Simulation summary

| Crystal | Case | Method | Remark | Result |
|---|---|---|---|---|
| BSG (Si₃₀B₈O₇₂, B:Si = 4:15) | one HF molecule | rev-vdW-DF2 on r²SCAN+rVV10 geometries | not checked against measurements; the glass is a bond-switching model; in some cells one of the path's saddles is unconfirmed, so the barrier may be too low | permeation energy barrier ΔE_perm (top of the easiest pathway through the glass, with the free gas as zero), median value for 5 cells 0.14 eV; migration barrier from the lowest-energy site to the highest saddle point on the most favorable path through the glass, median across 5 simulation cells 0.65 eV |
| TiSi₂O₆ (amorphous) | one CO2 molecule, at one cell's bottleneck, in a ring of 2 Ti, 4 Si and 6 O atoms, centred 2.3 Å from the nearest atom of the undisturbed glass, closest contact C to O 2.51 Å | rev-vdW-DF2 on r²SCAN+rVV10 geometries | not checked against measurements; a learned potential made the glass; bonds of the glass change; for the intact gas, which may also react with the glass | E_a for permeation (highest transition state on the easiest route through the glass vs. the free gas) 0.82 eV; diffusion energy barrier ΔE_diff (top of the easiest pathway through the glass, with the lowest-energy site as zero) 1.24 eV |
| amorphous ZrSiO4 | one Ne atom | rev-vdW-DF2 on r²SCAN+rVV10 geometries | not checked against measurements; a learned potential made the glass | permeation energy barrier ΔE_perm (top of the easiest pathway through the glass, with the free gas as zero), median value for 5 cells 1.40 eV; migration barrier from the lowest-energy site to the highest saddle point on the most favorable path through the glass, median across 5 simulation cells 1.35 eV |
| Y₂Si₂O₇ (amorphous) | one H2 molecule, at one cell's bottleneck, in a ring of 3 Y, 2 Si and 5 O atoms, centred 1.8 Å from the nearest atom of the undisturbed glass, closest contact H to O 1.93 Å | r²SCAN on r²SCAN+rVV10 geometries | not checked against measurements; a learned potential made the glass; bonds of the glass change | E_a for permeation (highest transition state on the easiest route through the glass vs. the free gas) 1.53 eV; diffusion energy barrier ΔE_diff (top of the easiest pathway through the glass, with the lowest-energy site as zero) 1.50 eV |
| GeS₂ (amorphous) | one NH3 molecule, at one cell's bottleneck, in a ring of 11 Ge and 11 S atoms, centred 2.4 Å from the nearest atom of the undisturbed glass, closest contact H to S 2.24 Å | PBE0-D3(BJ) on r²SCAN+rVV10 geometries | not checked against measurements; a learned potential made the glass; the barrier is only a lower bound for its path; a lower path may be missing | E_a for permeation (highest transition state on the easiest route through the glass vs. the free gas) 0.42 eV; diffusion energy barrier ΔE_diff (top of the easiest pathway through the glass, with the lowest-energy site as zero) 2.46 eV |